At the r2SCAN + spin-orbit coupling level, rhombohedral B2 Ge1 O6 Sr1 in R$\bar{3}$ shows a VB spin splitting of 0.00 meV, a valence-band spin-splitting coefficient α of 0.00 eV Å, a magnitude of the conduction-band spin splitting of 0.00 meV and a linear spin-splitting coefficient of the conduction band of 0.00 eV Å. According to r2SCAN + spin-orbit coupling, orthorhombic F5 Fr1 Ge1 in Imma has a VB spin splitting of 0.00 meV, a valence-band spin-splitting coefficient α of 0.00 eV Å, a magnitude of the conduction-band spin splitting of 0.00 meV and a linear spin-splitting coefficient of the conduction band of 0.00 eV Å. At the r2SCAN + spin-orbit coupling level, monoclinic Cu1 Ga1 O8 S2 in C2/m shows a VB spin splitting of 0.00 meV, a valence-band spin-splitting coefficient α of 0.00 eV Å, a magnitude of the conduction-band spin splitting of 0.00 meV and a linear spin-splitting coefficient of the conduction band of 0.00 eV Å. At the r2SCAN + spin-orbit coupling level, Ca2PbUS6 in R3 shows a VB spin splitting of 12 meV, a valence-band spin-splitting coefficient α of 0.30 eV Å, a magnitude of the conduction-band spin splitting of 56 meV and a linear spin-splitting coefficient of the conduction band of 0.25 eV Å. At the r2SCAN + spin-orbit coupling level, monoclinic C$_{16}$H$_{32}$N$_2$O$_9$ in C2 shows a VB spin splitting of 0.00 meV and a magnitude of the conduction-band spin splitting of 0.00 meV. According to r2SCAN + spin-orbit coupling, rhombohedral Mg1 Sb2 Te4 in R$\bar{3}$m has a VB spin splitting of 0.00 meV, a valence-band spin-splitting coefficient α of 0.00 eV Å, a magnitude of the conduction-band spin splitting of 0.00 meV and a linear spin-splitting coefficient of the conduction band of 0.00 eV Å. According to r2SCAN + spin-orbit coupling, monoclinic SrHPO$_3$·H$_2$O in P2$_1$/c has a VB spin splitting of 0.00 meV, a valence-band spin-splitting coefficient α of 0.00 eV Å, a magnitude of the conduction-band spin splitting of 0.00 meV and a linear spin-splitting coefficient of the conduction band of 0.00 eV Å. According to r2SCAN + spin-orbit coupling, FePtAs6 in C2/m has a VB spin splitting of 0.00 meV, a valence-band spin-splitting coefficient α of 0.00 eV Å, a magnitude of the conduction-band spin splitting of 0.00 meV and a linear spin-splitting coefficient of the conduction band of 0.00 eV Å.